band alignment in G0W0 (on r²SCAN's bands) predicts that a Pr₃Si₆N₁₁(1 1 0) slab (P4bm) (atoms: as cut) (remark: 4f levels left out) has a G₀W₀ ionisation potential (IP) of 5.03 eV and a depth of the G0W0 quasiparticle conduction band edge below the vacuum level of 0.33 eV.

r2SCAN meta-GGA predicts that NaTa₄O₈ (Cm) has a mass density of 9.22 g/cm^3, an energy relative to the most stable decomposition products of -10 meV/atom, an atomization energy per atom of 7.12 eV per atom and a N(E_F) of 0.12 per eV per atom.

r²SCAN+rVV10 predicts that Ag₂BeSnSe₄ (I4̄2m) has an incompressibility of 59 GPa.

r²SCAN+rVV10 gives Cu₂MgGeTe₄ (I4̄2m) an incompressibility of 53 GPa.

r2SCAN meta-GGA predicts that a Hf₂In(1 1 2) slab (I4/mcm) has an E_vac − E_F of 3.96 eV.

the study of a defect (r²SCAN, against HSE06's band edges, with one trapped carrier's self-interaction removed) gives the point defect Al_Zr in Zr₃TiO₈ (I4̄2m) a mid-gap defect formation energy in the most favourable chemical-potential limit of 0.31 eV.

r2SCAN meta-GGA gives tungstic oxide (P2₁/c) a mass density of 7.25 g/cm^3, an energy relative to the most stable decomposition products of -60 meV/atom and an atomization energy per atom of 6.42 eV per atom. Experiment gives WO3 (triclinic, P-1) a density of 7.16 g/cm³ and a cohesive energy of 6.3084 eV per atom (0 K).

r²SCAN+rVV10 gives Ti3TaIn2 (Cmmm) a V/N of 18.2 A^3/atom.